Crystal; Symmetry; Case; Theory; Remark; Result
a-Al₂O₃ functionalized with OH at 7.2 groups/nm²; -; "N atom (in C12H31N4W; bonded to H, 2 C and W; donating an H bond to O) of reacted W(NtBu)2(NMe2)2 (turned into C12H31N4W (with H from the slab, on O)), adsorbate coverage of 0.45 per nm²"; PBEsol ΔSCF on r2SCAN+rVV10 geometries; "not checked against measurements; one small patch, and a learned potential made the glass; the surface is metastable, as it has a lower form; other products may be lower"; core-level N 1s binding-energy shift (relative to N bonded to 2 C and W in gaseous W(NtBu)2(NMe2)2) 1.70 eV
hexagonal wurtzite GaN with a cation-site Zn fraction of 2.08% and an anion-site O fraction of 2.08%; -; fully relaxed Ga₄₇ZnN₄₇O supercell, one special quasi-random structure; DFT-LDA; not checked against measurements; "unit-cell parameter a 3.154 Å; c lattice parameter 5.142 Å"
the gas-phase reaction HfCp(NMe2)3 + HF → HfF(NMe2)3 + CpH; -; -; CCSD(T)//PBE0-D3(BJ); not checked against measurements; ΔrH(298 K) -38.1 kJ/mol
gaseous SbCl2(OEt)⁻; -; doublet, anion of: dichloro(ethoxo)antimony; ωB97X-D3(BJ); -; "net Hirshfeld charge on the Sb atom 0.25 e; Hirshfeld (stockholder) charge of each Cl atom -0.47 e; net charge on the OC2H5 ligand from Hirshfeld population analysis -0.32 e; unpaired spin population on antimony from Hirshfeld analysis 0.81; Hirshfeld Nα − Nβ for each Cl atom 0.06; integrated Hirshfeld spin density on the ethoxo ligand 0.06"
freestanding (101̄0)-oriented film of wurtzite GaN (P63mc, 6 cation layers thick); -; -2% in-plane biaxial strain, unpassivated; r2SCAN on r2SCAN+rVV10 geometries; not checked against measurements; "surface energy γ (mean of both faces, relative to the equally strained crystal) 2.01 J m⁻²; energy relative to the bulk wurtzite (P63mc) phase without strain 359.0 meV per cation; energy of the equally strained crystal that it was cut from relative to the bulk wurtzite (P63mc) phase without strain 27.1 meV per cation; size of the vacuum-level shift from one face to the other 0.00 eV"
BN; F-43m; Na on B's site, charge +1, 3 unpaired electrons; DFT (PBEsol); "its small supercell probably lowers the symmetry; from a small supercell, whose images affect the defect strongly"; "minimum principal value of the onsite force-constant tensor Φii of the sodium atom 16.6 eV/Å²; intermediate principal value of the onsite force-constant tensor Φii of the sodium atom 17.2 eV/Å²; maximum principal value of the onsite force-constant tensor Φii of the sodium atom 17.6 eV/Å²"
surface-bound CH₂CHCH₂ on the (111) facet of iridium; -; supercell area of 1.03 nm²; rev-vdW-DF2; lies above a mixture of thinner and denser layers in rev-vdW-DF2; E_form per adsorbate (mean, 5.8 nm⁻², reference states CH₄(g), H₂(g)) 2.71 eV
MoSi2; I4/mmm; C11b structure, under a constant hydrostatic tension of 2 GPa, in shear on (110) along [1-11], other stresses relaxed, stress and strain counted from the hydrostatic state; r2SCAN meta-GGA; -; lowest phonon frequency on a small supercell's q-grid at shear strain γ = 21% (zone-center acoustic modes omitted, negative for an unstable mode) 1.09 THz
gaseous MeNH2; -; name: methylamine; ωB97M-V without VV10//ωB97X-D3(BJ); -; "μ_tot 1.33 D; isotropic static electronic polarizability 3.82 Å³"
(NH₂ + H)/AlN(101̄0) at full coverage (one NH₂ atop each surface Al, one H atop each surface N); -; "band of the N-C stretch of CH3 bonded to N (the 3rd highest in wavenumber of 3 such; 2 modes per cell) at the reacting site after the step N-H* + Hf(NEtMe)4 → N-Hf(NEtMe)3* + HNEtMe, 0.9 nm² surface cell"; r2SCAN+rVV10; "noisy force constants; the product may have lower forms"; intensity-weighted band center in the harmonic approximation 995 cm-1
non-crystalline SiCN hydrogenated to 39 at.% H (cell formula Si₃₆N₂₂C₂₈H₅₄); -; reaction Si-CH3 + HCl → Si-Cl + CH4 of one molecule with one Si-CH3 bond, at one 1.87 Å bond taken as typical, where the attacked silicon bonds to 1 H and 3 C and the departing carbon to 3 H and 1 Si, making angles of 105°, 113° and 114° with the bond; r2SCAN+rVV10; "this method missed its lab check on reaction energies; the glass is a bond-switching model"; reaction energy ΔE (from the isolated molecule and bare glass, byproduct released as gas, negative if favorable) -1.22 eV
Ga-doped wurtzite AlN with Ga on 33.3% of cation sites; -; fully relaxed Al₃₂Ga₁₆N₄₈ supercell, one special quasi-random structure; DFT (PBEsol); the same calculation in r2SCAN+rVV10 missed its lab check; kt2 (electromechanical coupling) 4.3 %
gas-phase abstraction Ir(MeCp)(cod) + H → Ir(cyclo[CH2CH2CHCHCH2CHCHCH])(MeCp) + H2; -; cod: 1,5-cyclooctadiene; ωB97X-D3(BJ); -; "distance between the C and H atoms of the reacting bond in the first reactant 1.11 Å; Mayer bond order (MBO) of the reactive C–H bond in the first reactant 0.93; Hirshfeld atomic charge on iridium in reactant 1 0.19 e; C Hirshfeld charge (reaction site, first reactant) -0.08 e"
formation of the RhH⁺/O⁻ ion pair in electron collisions with free Rh(O)H molecules; -; -; CCSD(T)//ωB97X-D3(BJ); "not checked against measurements; some of this molecule's thresholds have a large triples correction"; thermochemical threshold Eth(0 K) 10.82 eV
rutile cell of 8 TiO₂ formula units in which 1 In and 1 V occupy Ti sites; -; lowest in energy of the configurations sampled, zero-stress P1 structure, undistorted rutile axes a ≤ b, monodomain at 0 K with strain held fixed; DFT (PBEsol); "the same calculation in r2SCAN+rVV10 missed its lab check; the cell is polar, so this may be a frozen ferroelectric's response; undoped rutile TiO2 comes out much too soft"; "average static permittivity ⟨εs⟩ 63.2; εa(0) 59.8; static εr along b 58.7; c-axis static dielectric constant 71.2"
HfSi₂; Cmcm; stoichiometric compound; r2SCAN + transition-state theory with r2SCAN vibrations; "this method missed its lab check on diffusion in compounds; a lower path may exist"; "Arrhenius activation energy of the a-axis mass-transport diffusion coefficient of complete formula units (not a tracer coefficient) at 300 °C 4.04 eV; log10 of the mass-transport (not tracer) diffusion coefficient of whole formula units in cm²/s at 100 °C along the a axis -54.9; log10 of the mass-transport (not tracer) diffusion coefficient of whole formula units in cm²/s at 300 °C along the a axis -35.9; log10 of the mass-transport (not tracer) diffusion coefficient of whole formula units in cm²/s at 400 °C along the a axis -30.6; pre-exponential factor of the net-transport (non-tracer) diffusion coefficient of whole formula units along the a axis 0.4 cm²/s; a-axis formula-unit diffusion activation volume for net mass transport, not tracer diffusion 1.52 atomic volumes"
clean Cu(111); -; reaction Co(CO)3(NO) → Co(CO)3* + NO*, surface cell area 0.88 nm²; RPBE//r2SCAN+rVV10; "r2SCAN+rVV10 missed its lab check on barriers; a structure isn't fully relaxed"; "activation energy Ea referenced to the adsorbed state 0.18 eV; apparent barrier (transition state vs. separated reactants) 1.33 eV"
amorphous hydrogenated carbon (a-C:H) containing 36 at.% hydrogen (C₉₆H₅₄ model); -; one HCl molecule; PBE0-D3(BJ) on r2SCAN+rVV10 geometries; "not checked against measurements; the glass is a bond-switching model; for the intact gas, which may also react with the glass"; solution energy at the most stable site (relative to the free gas, negative if bound, median of 5 cells) -0.44 eV
beta-Si₃N₄; -; Se replacing N, N site at Wyckoff 2c (3-fold axis), q = +1, without phonon–carrier scattering, defect density 1e20 cm⁻³, orientational average; HSE06 (partly with r2SCAN force constants) + T-matrix and Boltzmann transport; "the same calculation in r2SCAN missed its lab check on dopants that give free carriers; this method makes the pure crystal's conductivity far too high"; phonon thermal conductivity at room temperature with the defect's mass mismatch but unchanged force constants 110 W/mK
SiO2 on Si0.75Ge0.25(001) strained to Si; -; Si dangling bond (backed by two Si and one Ge, a model of the Pb1 centre) near the interface, 1.0 Å into the Si0.75Ge0.25 from interface 1, total charge 0, reaction: Si• + H2O → Si-OH + H; r2SCAN+rVV10 + transition-state theory with a kT/h prefactor; "one path at one site in one model; the released atom ends up bonded, not free; an end point may not be fully relaxed; not checked against measurements"; "common logarithm of the forward rate coefficient in s⁻¹, with zero-point correction, at 125 °C -9.2; common logarithm of the forward rate coefficient in s⁻¹, with zero-point correction, at 400 °C 0.1; base-10 logarithm of the reverse rate constant (s⁻¹) including zero-point energy at 125 °C -9.7; base-10 logarithm of the reverse rate constant (s⁻¹) including zero-point energy at 400 °C -0.2"
second transition state in the aqueous cleavage of the Ge-Si bond of GeH2(SiH3)-SiH3 (a cluster model of SiGe) by HO2⁻ (keeping its O-O bond); -; "3 further explicit waters, etchant at 1 mol/L, direct path with no adduct; at this point: H transfer"; ωB97M-V/SMD//B3LYP-D4; -; "intrinsic atomic orbital (IAO) charge on the Ge center 0.65 e; q_IAO(leaving Si) -0.02 e"
Tl; Fm3̄m; geometry optimized at the r²SCAN level; r2SCAN+SOC; the lattice has imaginary phonons at 295 K in one or more functionals; ρ₀λ product (constant mean free path approximation) 9.10 ×10⁻¹⁶ Ω m²
gaseous (SiMe2OMe)2O; -; name: 1,3-dimethoxytetramethyldisiloxane; r2SCAN-D4//ωB97X-D3(BJ); not checked against measurements; adiabatic ionisation energy to the rearranged cation 8.31 eV
thermal ALD of NiSi2 on Si-terminated NiSi2(111) from Ni(dmap)2, then Si2Cl6, then H2; -; doses: 10 Pa for 2 s then 100 Pa for 10 s then 100 Pa for 10 s, with 5 s purges, dmap: 1-dimethylamino-2-propoxide; a mean-field microkinetic model on r2SCAN+rVV10//rev-vdW-DF2 (worse than guessing on published processes); "this model missed its lab check; growth from the precursor alone may be false; the model has no sink for the precursor's carbon, so any that stays limits growth; some by-products' volatility is assumed; saturation is unsure, as dense layers rebuild the surface; no growth of NiSi2, with solid SiO2 favoured; that may be false, as this functional puts deposition too far uphill; not yet steady"; "net growth per cycle of nickel at a deposition temperature of 300 °C 0.0051 atoms/nm²; net growth per cycle of silicon at a deposition temperature of 300 °C 0.00 atoms/nm²; net growth per cycle of nickel at a deposition temperature of 400 °C 0.039 atoms/nm²; net growth per cycle of silicon at a deposition temperature of 400 °C 0.066 atoms/nm²"
Ge substituting for one Nb atom at a depth of 1.2 Å in Si-terminated NbSi₂(101̄2); -; structural relaxation displaces germanium from the site; BEEF-vdW on rescaled rev-vdW-DF2 geometries; the same calculation in rev-vdW-DF2 missed its lab check on pure metals; "E_f(Ge_Nb) with respect to solid Ge and Nb 2.16 eV; energy of segregation from the corresponding site 4.1 Å deep to this site (negative if favorable) -2.32 eV"
AlAs; -; Mg in an interstitial position; r2SCAN meta-GGA; the guest may have taken a host atom's site; magnesium Bader net charge at a total defect charge of 0 1.58 e
MgO; -; P in an interstitial position; r2SCAN with HSE06 band edges; "a lower state may be missing; the host's gap may be too narrow"; "(1-/0) CTL above the VBM 4.01 eV; (1-/0) CTL below the CBM 2.53 eV"
solid Ti(C8H14NO2)2(OiPr)2 (C8H14NO2 has SMILES CCN(CC)C(=O)C=C(C)[O-]); -; molecular crystal, space group P21/c, 4 formula units per primitive cell, hypothetical packing copied from the Zr analogue; r2SCAN+rVV10//rev-vdW-DF2; the same calculation in rev-vdW-DF2 missed its lab check on differences between like compounds; "ΔE_sub (static, no vibrations) 183.7 kJ/mol; estimated sublimation enthalpy ΔH_sub at 298 K (static ΔE_sub − 2RT) 178.8 kJ/mol"
Sc-doped orthorhombic Pbcn Hf₀.₅Zr₀.₅O₂ with 6.25% of cation sites doped and charge-compensating O vacancies on 1.56% of O sites; -; in-plane lattice fixed to the polar phase's (001) plane at -3% biaxial strain, most stable orientation of this phase, one Hf₁₅Zr₁₅Sc₂O₆₃ special quasirandom structure; DFT (PBEsol); not checked against measurements; total energy difference with respect to the Pca2_1 ferroelectric film 42.3 meV per formula unit
He–Ta pair (neutral atoms, isolated); -; lowest-energy electronic solution found, head-on encounter, energy as ECM; scalar-relativistic MP2; not checked against measurements; "turning-point distance for a collision energy of 300 eV 0.4686 Å; turning-point distance for a collision energy of 1000 eV 0.2959 Å; turning-point distance for a collision energy of 3000 eV 0.1822 Å"
clean Al(110) surface after uptake of 2.2 I atoms/nm²; -; 0.90 nm² supercell; r2SCAN+rVV10; -; broken back-bond count per simulation cell 0.0
Co; P6₃/mmc; Fe replacing Co at the 1/3⟨11-20⟩(0001) edge dislocation, dislocation with 1/3⟨11-20⟩ Burgers vector on the (0001) slip plane, line parallel to ⟨1-100⟩, supercell length 8.7 Å per defect along the line; RPBE; the same calculation in r2SCAN missed its lab check in other metals; binding energy to the dislocation (positive = attractive) 0.19 eV